r2SCAN+rVV10 run on Hg2Zn (P63/mmc, no. 194) finished: net magnetization = 0.00 μB per atom
r2SCANh run on ZnAlAsS (R3m) finished: net magnetization = 0.00 μB per atom
HSE run on ZnBe2Te3 (Cc, no. 9) finished: net magnetization = 0.00 μB per atom
r²SCAN run on HoTaO4 (P2/c, no. 13) (remark: 4f moments left out) finished: net magnetization = 0.00 μB per atom
r²SCAN run on Pd2FeAl (I4/mmm, no. 139) finished: net magnetization = 0.00 μB per atom
r²SCAN run on Ta2Ni5Pd (P4/mmm) finished: net magnetization = 0.00 μB per atom
GGA-PBEsol run on TaW2Ge (P4/nmm, no. 129) finished: net magnetization = 0.00 μB per atom
r2SCANh run on PbCu15Zn8GaSn7S32 (P1, no. 1) finished: net magnetization = 0.00 μB per atom